DFT results

1. SiClCH3* → SiCH3* + Cl* on C49 TiSi2(021) (Si-terminated, a < c < b setting): harmonic transition-state theory on r²SCAN+rVV10//rev-vdW-DF2 (remark: the same calculation in rev-vdW-DF2 missed its lab check on barriers) 200 °C forward rate constant, log10(k/s⁻¹) 8.6, 300 °C forward rate constant, log10(k/s⁻¹) 9.3, 400 °C forward rate constant, log10(k/s⁻¹) 9.8, log10 of the reverse rate constant in s⁻¹ at 300 °C, per site at unit coverages 3.5
2. step in which adsorbed CH$_2$C(O)CHCC(C)CC and adsorbed O react to give adsorbed CHC(O)CHCC(C)CC and adsorbed OH on Ru(10-11): harmonic transition-state theory on optB88-vdW//rev-vdW-DF2 (remark: the same calculation in rev-vdW-DF2 missed its lab check on barriers) log₁₀(k$_1$/s⁻¹), forward step, per site with θ = 1 for each adsorbed reactant, T = 200 °C 0.8, log₁₀(k$_1$/s⁻¹), forward step, per site with θ = 1 for each adsorbed reactant, T = 300 °C 2.9, log₁₀(k$_1$/s⁻¹), forward step, per site with θ = 1 for each adsorbed reactant, T = 400 °C 4.4, log10 of the reverse rate constant in s⁻¹ at 300 °C, per site at unit coverages 7.4
3. the reaction RhCl3* → RhCl2* + Cl* on Rh(211): harmonic transition-state theory on RPBE//rev-vdW-DF2 (remark: it probably has a faster way to split) 200 °C forward rate constant, log10(k/s⁻¹) 11.7, 300 °C forward rate constant, log10(k/s⁻¹) 11.9, 400 °C forward rate constant, log10(k/s⁻¹) 11.9, log10 of the reverse rate constant in s⁻¹ at 300 °C, per site at unit coverages 6.4, log10 of the reaction probability per gas-surface collision at 300 °C 0.0
4. splitting of Al(CH$_3$)$_2$Cl* into Al(CH$_3$)Cl* and CH$_3$* on the aluminum-terminated (001) face of theta-CuAl$_2$ after preadsorption of 21.9 copper atoms per square nanometer, supercell area of 1.46 nm²: harmonic transition-state theory on r²SCAN+rVV10//rev-vdW-DF2 (remark: the same calculation in rev-vdW-DF2 missed its lab check on clean surfaces' barriers; the surface itself rearranges; the layer rearranges into a lower form than its reference; an adsorbed state may be short-lived; it may split as it lands; the layer has a lower arrangement that the search missed; the barrier may be too high, as the path starts above the reactants' lowest state; counts from the reactant's rearranged layer; the top may be too high, as its layer is in a higher form than the reactant's; the layer is metastable; may be too fast, as any rise to the separated fragments isn't counted) 200 °C forward rate constant, log10(k/s⁻¹) 7.4, 300 °C forward rate constant, log10(k/s⁻¹) 8.5, 400 °C forward rate constant, log10(k/s⁻¹) 9.2
5. surface reaction MoOI(a) → MoO(a) + I(a) on the Si termination of hexagonal MoSi$_2$(10-11): harmonic transition-state theory on rev-vdW-DF2 (remark: this method missed its lab check on barriers) 200 °C forward rate constant, log10(k/s⁻¹) 3.5, 300 °C forward rate constant, log10(k/s⁻¹) 5.0, 400 °C forward rate constant, log10(k/s⁻¹) 6.1
6. surface reaction PH_ad → H_ad + P_ad on the Ni termination of δ-Ni$_2$Si(100) (unit cell with b < a < c): harmonic transition-state theory on RPBE//rev-vdW-DF2 200 °C forward rate constant, log10(k/s⁻¹) 13.0, 300 °C forward rate constant, log10(k/s⁻¹) 13.1, 400 °C forward rate constant, log10(k/s⁻¹) 13.1
7. MoO$_2$(NH$_2$)Br_ads + H_ads → MoO$_2$(NH$_2$)_ads + HBr_ads on Mo$_2$N(001) (β phase, Mo/N-terminated): harmonic transition-state theory on r²SCAN+rVV10//rev-vdW-DF2 (remark: the same calculation in rev-vdW-DF2 missed its lab check on barriers; the program warned about an electronic state; probably too high; no saddle, and the path may rise further) log₁₀(k$_1$/s⁻¹), forward step, per site with θ = 1 for each adsorbed reactant, T = 200 °C -14.4, log₁₀(k$_1$/s⁻¹), forward step, per site with θ = 1 for each adsorbed reactant, T = 300 °C -9.3, log₁₀(k$_1$/s⁻¹), forward step, per site with θ = 1 for each adsorbed reactant, T = 400 °C -5.7
8. SiI$_2$CH$_2$CHCH$_2$* fragmentation step giving CH$_2$CHCH$_2$* + SiI$_2$* on a NiSi(111) slab with an Ni/Si mixed termination: harmonic transition-state theory on RPBE//rev-vdW-DF2 (remark: no saddle was found on the path) 200 °C forward rate constant, log10(k/s⁻¹) -1.5, 300 °C forward rate constant, log10(k/s⁻¹) 1.2, 400 °C forward rate constant, log10(k/s⁻¹) 3.1